Calculations on a neutral vacancy on the Zn sublattice in spinel LiZnNbO4 (28-atom cell, from the pure elements) with PBEsol yield a formation energy of 6.38 eV.

With PBEsol, we obtain for a (100)-oriented surface of ordered PbSe0.5Te0.5 [C2/m, no. 12] (21.7 Å film) a surface energy of 0.40 J/m2.

Calculations on a neutral Pb-on-S antisite in Pb3CdSSe3 [R3m] (32-atom cell) with r²SCAN yield a calculated widest gap near the Fermi level of 0.510 eV and a calculated gap between filled and empty levels of 0.017 eV.

With PBE, we obtain for a (111)-oriented surface of vacancy-ordered double perovskite Cs2PbCl6 [Fm-3m, no. 225] (12.5 Å film) a mean distance to the nearest neighbour of 2.830 Å, a distance between the film's outermost nuclei of 9.207 Å and a shortest distance between two atoms of 2.562 Å.